First-principles data

[r2SCAN] anatase (TiO2), diffusion of interstitial Na, path: the lowest for long-range travel, charge +1 (remark: not checked against measurements): minimum eigenvalue of ΔPij = Pij(saddle) − ⟨Pij(ground state)⟩, averaged over orientations, P being the elastic dipole tensor (positive for expansion) = -7.2 eV, middle principal value of the elastic dipole difference between the transition state and the orientational average of the ground state, positive for expansion = 5.1 eV, largest eigenvalue of ΔPij = Pij(saddle) − ⟨Pij(ground state)⟩ averaged over orientations (positive for lattice expansion) = 9.5 eV
[PBEsol] InGaZnO4 (P2/m), Cr migration by the interstitial mechanism, with its cations ordered, path: the lowest for long-range travel along one line, charge +3 (remark: depends on the cell's size; a rival form or path lies close; the supercell may bias an open shell's anisotropy; not checked against measurements): minimum eigenvalue of ΔPij = Pij(saddle) − ⟨Pij(ground state)⟩, averaged over orientations, P being the elastic dipole tensor (positive for expansion) = -10.5 eV, middle principal value of the elastic dipole difference between the transition state and the orientational average of the ground state, positive for expansion = 1.3 eV, largest eigenvalue of ΔPij = Pij(saddle) − ⟨Pij(ground state)⟩ averaged over orientations (positive for lattice expansion) = 9.2 eV
[HSE06] cubic GaAs, diffusion of interstitial Zn, path: the lowest for long-range travel, charge +2 (remark: the same calculation in r2SCAN missed its lab check): minimum eigenvalue of ΔPij = Pij(saddle) − ⟨Pij(ground state)⟩, averaged over orientations, P being the elastic dipole tensor (positive for expansion) = -1.3 eV, middle principal value of the elastic dipole difference between the transition state and the orientational average of the ground state, positive for expansion = 0.5 eV, largest eigenvalue of ΔPij = Pij(saddle) − ⟨Pij(ground state)⟩ averaged over orientations (positive for lattice expansion) = 0.5 eV
[r2SCAN] zinc-blende InP (F-43m), B migration by the vacancy mechanism, path: the lowest for long-range travel, on In's site, paired with a vacancy of In, charge -3 (remark: this method missed its lab check): minimum eigenvalue of ΔPij = Pij(saddle) − ⟨Pij(ground state)⟩, averaged over orientations, P being the elastic dipole tensor (positive for expansion) = 2.6 eV, middle principal value of the elastic dipole difference between the transition state and the orientational average of the ground state, positive for expansion = 5.9 eV, largest eigenvalue of ΔPij = Pij(saddle) − ⟨Pij(ground state)⟩ averaged over orientations (positive for lattice expansion) = 13.6 eV
[PBEsol] zinc-blende Si0.5Ge0.5 (F-43m), diffusion of interstitial Zn, an ordered alloy, path: the lowest for long-range travel, charge 0 (remark: not checked against measurements): minimum eigenvalue of ΔPij = Pij(saddle) − ⟨Pij(ground state)⟩, averaged over orientations, P being the elastic dipole tensor (positive for expansion) = -8.2 eV, middle principal value of the elastic dipole difference between the transition state and the orientational average of the ground state, positive for expansion = 5.6 eV, largest eigenvalue of ΔPij = Pij(saddle) − ⟨Pij(ground state)⟩ averaged over orientations (positive for lattice expansion) = 5.6 eV
[PBEsol] diamond cubic Si (Fd-3m), diffusion of interstitial S, path: the lowest for long-range travel, charge 0 (remark: the same calculation in r2SCAN missed its lab check): minimum eigenvalue of ΔPij = Pij(saddle) − ⟨Pij(ground state)⟩, averaged over orientations, P being the elastic dipole tensor (positive for expansion) = -9.0 eV, middle principal value of the elastic dipole difference between the transition state and the orientational average of the ground state, positive for expansion = -3.0 eV, largest eigenvalue of ΔPij = Pij(saddle) − ⟨Pij(ground state)⟩ averaged over orientations (positive for lattice expansion) = 10.2 eV
[HSE06] CuAu-type In0.5Ga0.5As, diffusion of interstitial Cl, an ordered alloy, path: the lowest for long-range travel within one plane, charge +1 (remark: a rival form or path lies close; not checked against measurements): minimum eigenvalue of ΔPij = Pij(saddle) − ⟨Pij(ground state)⟩, averaged over orientations, P being the elastic dipole tensor (positive for expansion) = -4.1 eV, middle principal value of the elastic dipole difference between the transition state and the orientational average of the ground state, positive for expansion = -0.9 eV, largest eigenvalue of ΔPij = Pij(saddle) − ⟨Pij(ground state)⟩ averaged over orientations (positive for lattice expansion) = 8.4 eV
[r2SCAN] wurtzite BeO, diffusion of interstitial C, path: the lowest for long-range travel, charge -2 (remark: a rival form or path lies close; not checked against measurements): minimum eigenvalue of ΔPij = Pij(saddle) − ⟨Pij(ground state)⟩, averaged over orientations, P being the elastic dipole tensor (positive for expansion) = -11.0 eV, middle principal value of the elastic dipole difference between the transition state and the orientational average of the ground state, positive for expansion = 2.1 eV, largest eigenvalue of ΔPij = Pij(saddle) − ⟨Pij(ground state)⟩ averaged over orientations (positive for lattice expansion) = 12.6 eV
[r2SCAN] sinoite (Si2N2O), diffusion of interstitial Cu, path: the lowest for long-range travel along one line, charge +1 (remark: not checked against measurements): minimum eigenvalue of ΔPij = Pij(saddle) − ⟨Pij(ground state)⟩, averaged over orientations, P being the elastic dipole tensor (positive for expansion) = 3.8 eV, middle principal value of the elastic dipole difference between the transition state and the orientational average of the ground state, positive for expansion = 3.9 eV, largest eigenvalue of ΔPij = Pij(saddle) − ⟨Pij(ground state)⟩ averaged over orientations (positive for lattice expansion) = 8.1 eV
[HSE06] 4H-SiC, vacancy-mediated P diffusion on the Si sublattice, path: the lowest for long-range travel within one plane, charge -2 (remark: a rival form or path lies close; the supercell may bias an open shell's anisotropy; not checked against measurements): minimum eigenvalue of ΔPij = Pij(saddle) − ⟨Pij(ground state)⟩, averaged over orientations, P being the elastic dipole tensor (positive for expansion) = -15.7 eV, middle principal value of the elastic dipole difference between the transition state and the orientational average of the ground state, positive for expansion = -3.3 eV, largest eigenvalue of ΔPij = Pij(saddle) − ⟨Pij(ground state)⟩ averaged over orientations (positive for lattice expansion) = 9.7 eV
[HSE06] α-quartz SiO2 (P3221), He migration by the interstitial mechanism, path: the lowest for long-range travel along one line, charge 0 (remark: an unconfirmed saddle; not checked against measurements): minimum eigenvalue of ΔPij = Pij(saddle) − ⟨Pij(ground state)⟩, averaged over orientations, P being the elastic dipole tensor (positive for expansion) = -1.4 eV, middle principal value of the elastic dipole difference between the transition state and the orientational average of the ground state, positive for expansion = -0.3 eV, largest eigenvalue of ΔPij = Pij(saddle) − ⟨Pij(ground state)⟩ averaged over orientations (positive for lattice expansion) = 3.0 eV
[r2SCAN] α-Al2O3 (R-3c), vacancy-mediated C diffusion on the O sublattice, path: the lowest for long-range travel, charge -2 (remark: a rival form or path lies close; not checked against measurements): minimum eigenvalue of ΔPij = Pij(saddle) − ⟨Pij(ground state)⟩, averaged over orientations, P being the elastic dipole tensor (positive for expansion) = 0.9 eV, middle principal value of the elastic dipole difference between the transition state and the orientational average of the ground state, positive for expansion = 7.4 eV, largest eigenvalue of ΔPij = Pij(saddle) − ⟨Pij(ground state)⟩ averaged over orientations (positive for lattice expansion) = 8.6 eV
[HSE06] bixbyite In2O3 (Ia-3), Al migration by the interstitial mechanism, path: the lowest for long-range travel, charge +3 (remark: not checked against measurements): minimum eigenvalue of ΔPij = Pij(saddle) − ⟨Pij(ground state)⟩, averaged over orientations, P being the elastic dipole tensor (positive for expansion) = -12.8 eV, middle principal value of the elastic dipole difference between the transition state and the orientational average of the ground state, positive for expansion = 0.2 eV, largest eigenvalue of ΔPij = Pij(saddle) − ⟨Pij(ground state)⟩ averaged over orientations (positive for lattice expansion) = 1.1 eV
[RPBE] α-Ti (P63/mmc), Zr migration by the vacancy mechanism, path: the lowest for long-range travel, on Ti's site, paired with a vacancy of Ti (remark: a rival form or path lies close; the same calculation in PBEsol missed its lab check): minimum eigenvalue of ΔPij = Pij(saddle) − ⟨Pij(ground state)⟩, averaged over orientations, P being the elastic dipole tensor (positive for expansion) = -3.2 eV, middle principal value of the elastic dipole difference between the transition state and the orientational average of the ground state, positive for expansion = -2.4 eV, largest eigenvalue of ΔPij = Pij(saddle) − ⟨Pij(ground state)⟩ averaged over orientations (positive for lattice expansion) = 5.2 eV
[r2SCAN] fcc Ir (Fm-3m), vacancy-mediated vanadium diffusion on the Ir sublattice, path: the lowest for long-range travel (remark: a rival form or path lies close; the same calculation in PBEsol missed its lab check): minimum eigenvalue of ΔPij = Pij(saddle) − ⟨Pij(ground state)⟩, averaged over orientations, P being the elastic dipole tensor (positive for expansion) = -0.3 eV, middle principal value of the elastic dipole difference between the transition state and the orientational average of the ground state, positive for expansion = 5.6 eV, largest eigenvalue of ΔPij = Pij(saddle) − ⟨Pij(ground state)⟩ averaged over orientations (positive for lattice expansion) = 17.5 eV
[HSE06] wurtzite GaN, diffusion of interstitial Pt, path: the lowest for long-range travel within one plane, charge 0 (remark: not checked against measurements): minimum eigenvalue of ΔPij = Pij(saddle) − ⟨Pij(ground state)⟩, averaged over orientations, P being the elastic dipole tensor (positive for expansion) = -5.4 eV, middle principal value of the elastic dipole difference between the transition state and the orientational average of the ground state, positive for expansion = -0.8 eV, largest eigenvalue of ΔPij = Pij(saddle) − ⟨Pij(ground state)⟩ averaged over orientations (positive for lattice expansion) = 9.8 eV